DFT results

| Formula | Space group | Theory | Result |
|---|---|---|---|
| Au5Cu2Pd2 | #2 | r²SCAN | field gradient Vzz (Pd) 1.19 ×10²¹ V/m²; field gradient's asymmetry (Pd) 0.21; quadrupole coupling size (Pd) 19.0 MHz; highest NQR line (Pd) 5.65 MHz; field gradient Vzz (Cu) -1.51 ×10²¹ V/m²; field gradient's asymmetry (Cu) 0.10 |
| BAsO3 | P-1 | r2SCAN+rVV10 | field gradient Vzz (B) 2.74 ×10²¹ V/m²; field gradient's asymmetry (B) 0.06; quadrupole coupling size (B) 2.69 MHz; highest NQR line (B) 1.35 MHz; field gradient Vzz (As) -28.6 ×10²¹ V/m²; field gradient's asymmetry (As) 0.11 |
| C4H8N2O2S | #2 | r2SCAN+rVV10 | field gradient Vzz (S) -21.4 ×10²¹ V/m²; field gradient's asymmetry (S) 0.89; quadrupole coupling size (S) 35.8 MHz; highest NQR line (S) 20.1 MHz |
| Al4LaTa2 | #139 | r²SCAN | field gradient Vzz (La) 4.41 ×10²¹ V/m²; field gradient's asymmetry (La) 0.00; quadrupole coupling size (La) 22.0 MHz; highest NQR line (La) 4.71 MHz; field gradient Vzz (Ta) -22.3 ×10²¹ V/m²; field gradient's asymmetry (Ta) 0.00 |
| NiSrZn11 | #12 | r²SCAN | field gradient Vzz (Sr) 2.71 ×10²¹ V/m²; field gradient's asymmetry (Sr) 0.87; quadrupole coupling size (Sr) 20.0 MHz; highest NQR line (Sr) 3.12 MHz; field gradient Vzz (Ni) -1.00 ×10²¹ V/m²; field gradient's asymmetry (Ni) 0.21 |
| CoLaRhSn2 | #129 | r²SCAN | field gradient Vzz (La) 2.15 ×10²¹ V/m²; field gradient's asymmetry (La) 0.04; quadrupole coupling size (La) 10.7 MHz; highest NQR line (La) 2.29 MHz; field gradient Vzz (Co) -2.07 ×10²¹ V/m²; field gradient's asymmetry (Co) 0.59 |
| AlNi5 | #12 | r²SCAN | field gradient Vzz (Al) -0.24 ×10²¹ V/m²; field gradient's asymmetry (Al) 0.44; quadrupole coupling size (Al) 0.844 MHz; highest NQR line (Al) 0.244 MHz |
| HfGe2O6 | C2/c | r²SCAN | field gradient Vzz (Hf) -12.8 ×10²¹ V/m²; field gradient's asymmetry (Hf) 0.63; quadrupole coupling size (Hf) 1045 MHz; highest NQR line (Hf) 215 MHz; field gradient Vzz (Ge) 5.11 ×10²¹ V/m²; field gradient's asymmetry (Ge) 0.36 |
| AsLa4NP2 | #63 | r2SCAN+rVV10 | field gradient Vzz (As) 10.5 ×10²¹ V/m²; field gradient's asymmetry (As) 0.18; quadrupole coupling size (As) 79.0 MHz; highest NQR line (As) 39.7 MHz; field gradient Vzz (P) 0.93 ×10²¹ V/m²; field gradient's asymmetry (P) 0.86 |
| Hf2P2Ti | #127 | r²SCAN | field gradient Vzz (Hf) 7.55 ×10²¹ V/m²; field gradient's asymmetry (Hf) 0.17; quadrupole coupling size (Hf) 615 MHz; highest NQR line (Hf) 131 MHz; field gradient Vzz (Ti) -3.62 ×10²¹ V/m²; field gradient's asymmetry (Ti) 0.00 |
| Y3AgC | Pnma | r²SCAN | field gradient Vzz (Ag) -12.7 ×10²¹ V/m²; field gradient's asymmetry (Ag) 0.36; field gradient Vzz (C) -0.32 ×10²¹ V/m²; field gradient's asymmetry (C) 0.96 |
| InPd5Si | #123 | r²SCAN | field gradient Vzz (In) -1.08 ×10²¹ V/m²; field gradient's asymmetry (In) 0.00; quadrupole coupling size (In) 20.2 MHz; highest NQR line (In) 3.36 MHz; field gradient Vzz (Si) -0.24 ×10²¹ V/m²; field gradient's asymmetry (Si) 0.00 |
| CoRh4SnZn2 | #123 | r²SCAN | field gradient Vzz (Sn) 0.64 ×10²¹ V/m²; field gradient's asymmetry (Sn) 0.00 |
| Ti8FeSi2 | Immm | r²SCAN | field gradient Vzz (Fe) 5.21 ×10²¹ V/m²; field gradient's asymmetry (Fe) 0.32; field gradient Vzz (Si) -1.58 ×10²¹ V/m²; field gradient's asymmetry (Si) 0.57 |
| CdH6Na2Os | #164 | r²SCAN | field gradient Vzz (H) 1.09 ×10²¹ V/m²; field gradient's asymmetry (H) 0.21; quadrupole coupling size (H) 0.075 MHz; highest NQR line (H) 0.060 MHz |
| Cu3TiZn9 | #12 | r²SCAN | field gradient Vzz (Ti) 0.72 ×10²¹ V/m²; field gradient's asymmetry (Ti) 0.82; quadrupole coupling size (Ti) 4.33 MHz; highest NQR line (Ti) 0.861 MHz |
| Al2Co4ScTi | #123 | r²SCAN | field gradient Vzz (Sc) 0.26 ×10²¹ V/m²; field gradient's asymmetry (Sc) 0.21; quadrupole coupling size (Sc) 1.38 MHz; highest NQR line (Sc) 0.295 MHz; field gradient Vzz (Ti) 0.37 ×10²¹ V/m²; field gradient's asymmetry (Ti) 0.83 |
| C2GaHf4Se | #187 | r²SCAN | field gradient Vzz (Ga) -17.3 ×10²¹ V/m²; field gradient's asymmetry (Ga) 0.00; quadrupole coupling size (Ga) 71.5 MHz; highest NQR line (Ga) 35.8 MHz; field gradient Vzz (C) 0.26 ×10²¹ V/m²; field gradient's asymmetry (C) 0.00 |
| NiRu6Ta5 | #71 | r²SCAN | field gradient Vzz (Ni) 3.07 ×10²¹ V/m²; field gradient's asymmetry (Ni) 0.09; quadrupole coupling size (Ni) 12.0 MHz; highest NQR line (Ni) 6.02 MHz |
| K2Co3(SO4)3(OH)2·2H2O | Cmc21 | r2SCAN+U | field gradient Vzz (K) 1.46 ×10²¹ V/m²; field gradient's asymmetry (K) 0.37; quadrupole coupling size (K) 2.13 MHz; highest NQR line (K) 1.09 MHz |
| Br6Cu2RbSb | #148 | r2SCAN+rVV10 | field gradient Vzz (Br) 22.0 ×10²¹ V/m²; field gradient's asymmetry (Br) 0.95; quadrupole coupling size (Br) 164 MHz; highest NQR line (Br) 93.4 MHz |
| BaAgBiCl6 | P-31c | r2SCAN+rVV10 | field gradient Vzz (Ag) 1.97 ×10²¹ V/m²; field gradient's asymmetry (Ag) 0.00; field gradient Vzz (Ba) 6.57 ×10²¹ V/m²; field gradient's asymmetry (Ba) 0.00; quadrupole coupling size (Ba) 37.5 MHz; highest NQR line (Ba) 18.8 MHz |
| CaCu2O4 | I41/a | r²SCAN | field gradient Vzz (Ca) -0.069 ×10²¹ V/m²; field gradient's asymmetry (Ca) 0.00; quadrupole coupling size (Ca) 0.068 MHz; highest NQR line (Ca) 0.015 MHz; field gradient Vzz (Cu) -10.9 ×10²¹ V/m²; field gradient's asymmetry (Cu) 0.20 |
| As3Ti4 | #220 | r²SCAN | field gradient Vzz (Ti) 1.54 ×10²¹ V/m²; field gradient's asymmetry (Ti) 0.00; quadrupole coupling size (Ti) 9.20 MHz; highest NQR line (Ti) 1.97 MHz; field gradient Vzz (As) 5.34 ×10²¹ V/m²; field gradient's asymmetry (As) 0.00 |